Relaxed structures from a DFT study of these cases:
- a layer of atomic H on the ferromagnetic Co(0001) surface; 14.7 H atoms/nm²
- subsurface interstitial H under the ferromagnetic Co(0001) surface
- inward diffusion of H at the ferromagnetic Co(0001) surface
- outward diffusion of H at the ferromagnetic Co(0001) surface
- the transition state for diffusion of H into the ferromagnetic Co(0001) surface

They can include metastable forms, forms that only their symmetry keeps from distorting, and reference structures, such as a clean host or a free molecule. Many lattices were held, and may come from another functional. Learned potentials proposed many of the starting structures, and made any amorphous part.

A slab (54 Co and 7 H atoms, net moment 83.5 μB), relaxed in rev-vdW-DF2 with the first 18 atoms held:
61
Lattice="7.4199 0 0 -3.7099 6.4258 0 0 0 23.5" pbc="T T F"
Co 0 1.428 5.5
Co 2.473 1.428 5.5
Co 4.947 1.428 5.5
Co -1.237 3.57 5.5
Co 1.237 3.57 5.5
Co 3.71 3.57 5.5
Co -2.473 5.712 5.5
Co 0 5.712 5.5
Co 2.473 5.712 5.5
Co 1.237 0.714 7.497
Co 3.71 0.714 7.497
Co 6.183 0.714 7.497
Co 0 2.856 7.497
Co 2.473 2.856 7.497
Co 4.947 2.856 7.497
Co -1.237 4.998 7.497
Co 1.237 4.998 7.497
Co 3.71 4.998 7.497
Co 0 1.432 9.512
Co 2.474 1.429 9.514
Co 4.945 1.429 9.515
Co -1.236 3.57 9.516
Co 1.236 3.57 9.518
Co 3.709 3.569 9.514
Co -2.47 5.71 9.511
Co 0.001 5.711 9.516
Co 2.47 5.71 9.512
Co 1.261 0.729 11.482
Co 3.709 0.715 11.503
Co 6.157 0.729 11.485
Co 0.002 2.861 11.503
Co 2.474 2.856 11.503
Co 4.945 2.856 11.503
Co -1.231 4.995 11.499
Co 1.233 4.994 11.503
Co 3.709 4.969 11.482
H 7.417 0.002 12.49
Co 2.476 1.433 13.515
Co 4.94 1.432 13.522
Co -0.002 1.46 13.55
Co -1.232 3.569 13.519
Co 1.234 3.571 13.53
Co 3.707 3.565 13.515
Co -2.447 5.696 13.53
Co 0.003 5.708 13.519
Co 2.445 5.698 13.55
Co 1.242 0.697 15.487
Co 3.697 0.726 15.456
Co 6.167 0.723 15.506
Co 2.493 2.845 15.474
Co -0.009 2.853 15.533
Co 4.93 2.861 15.456
Co -1.252 5.007 15.485
Co 1.235 5.007 15.533
Co 3.727 5.001 15.486
H 1.263 2.11 16.432
H -1.242 2.153 16.449
H 2.514 4.277 16.432
H 1.224 6.425 16.449
H -0.019 4.295 16.454
H -2.471 5.711 16.488

A slab (54 Co and 7 H atoms, net moment 83.3 μB), relaxed in rev-vdW-DF2 with the first 18 atoms held:
61
Lattice="7.4199 0 0 -3.7099 6.4258 0 0 0 23.5" pbc="T T F"
Co 0 1.428 5.5
Co 2.473 1.428 5.5
Co 4.947 1.428 5.5
Co -1.237 3.57 5.5
Co 1.237 3.57 5.5
Co 3.71 3.57 5.5
Co -2.473 5.712 5.5
Co 0 5.712 5.5
Co 2.473 5.712 5.5
Co 1.237 0.714 7.497
Co 3.71 0.714 7.497
Co 6.183 0.714 7.497
Co 0 2.856 7.497
Co 2.473 2.856 7.497
Co 4.947 2.856 7.497
Co -1.237 4.998 7.497
Co 1.237 4.998 7.497
Co 3.71 4.998 7.497
Co 0 1.428 9.512
Co 2.474 1.427 9.513
Co 4.946 1.427 9.514
Co -1.235 3.57 9.512
Co 1.236 3.57 9.513
Co 3.71 3.571 9.514
Co -2.473 5.711 9.516
Co 0.001 5.713 9.514
Co 2.473 5.712 9.517
Co 1.237 0.719 11.493
Co 3.709 0.713 11.502
Co 6.184 0.719 11.497
Co 0.001 2.855 11.502
Co 2.468 2.853 11.493
Co 4.951 2.853 11.492
Co -1.231 4.997 11.494
Co 1.233 4.995 11.497
Co 3.71 4.999 11.503
Co -0.002 1.435 13.523
Co 2.466 1.432 13.511
Co 4.947 1.431 13.515
Co 3.707 3.497 13.476
Co -1.231 3.568 13.518
Co 1.231 3.569 13.528
Co -2.409 5.748 13.475
Co 0.003 5.705 13.525
Co 2.404 5.75 13.486
H 3.703 5 14.054
Co 3.698 0.725 15.449
Co 1.238 0.701 15.484
Co 6.169 0.727 15.499
Co -0.008 2.849 15.525
Co 2.489 2.84 15.482
Co 4.935 2.857 15.461
Co -1.248 5.005 15.489
Co 1.232 5.003 15.536
Co 3.736 5.002 15.636
H 4.94 0.003 16.44
H -1.237 2.147 16.449
H 1.257 2.106 16.432
H -0.02 4.289 16.444
H 2.501 4.261 16.483
H -2.447 5.729 16.539

A slab (54 Co and 7 H atoms, net moment 83.3 μB), relaxed in rev-vdW-DF2 with the first 18 atoms held:
61
Lattice="7.4199 0 0 -3.7099 6.4258 0 0 0 23.5" pbc="T T F"
Co 0 1.428 5.5
Co 2.473 1.428 5.5
Co 4.947 1.428 5.5
Co -1.237 3.57 5.5
Co 1.237 3.57 5.5
Co 3.71 3.57 5.5
Co -2.473 5.712 5.5
Co 0 5.712 5.5
Co 2.473 5.712 5.5
Co 1.237 0.714 7.497
Co 3.71 0.714 7.497
Co 6.183 0.714 7.497
Co 0 2.856 7.497
Co 2.473 2.856 7.497
Co 4.947 2.856 7.497
Co -1.237 4.998 7.497
Co 1.237 4.998 7.497
Co 3.71 4.998 7.497
Co 0 1.429 9.513
Co 2.473 1.428 9.513
Co 4.947 1.428 9.515
Co -1.236 3.569 9.513
Co 1.236 3.57 9.514
Co 3.71 3.57 9.514
Co -2.473 5.711 9.512
Co 0.001 5.711 9.513
Co 2.473 5.712 9.513
Co 1.237 0.715 11.494
Co 3.709 0.713 11.496
Co 6.183 0.715 11.499
Co 0.002 2.857 11.503
Co 2.471 2.857 11.495
Co 4.947 2.857 11.496
Co -1.235 4.997 11.498
Co 1.237 4.996 11.503
Co 3.709 4.998 11.495
Co 2.474 1.432 13.497
Co 4.94 1.432 13.506
Co -0.003 1.46 13.493
Co -1.232 3.571 13.515
Co 1.234 3.572 13.527
Co 3.706 3.568 13.497
Co -2.448 5.697 13.478
Co 0.002 5.707 13.515
Co 2.442 5.698 13.492
H 7.397 0.017 14.57
Co 3.697 0.725 15.447
Co 4.93 2.864 15.447
Co 1.285 0.707 15.489
Co 6.127 0.747 15.51
Co 2.495 2.845 15.466
Co -0.004 2.858 15.531
Co -1.239 4.999 15.485
Co 1.235 5.001 15.531
Co 3.739 4.961 15.488
H 4.929 0.009 16.45
H 1.282 2.102 16.433
H 6.166 2.155 16.45
H 2.533 4.266 16.435
H -0.014 4.292 16.452
H -2.467 5.707 16.478
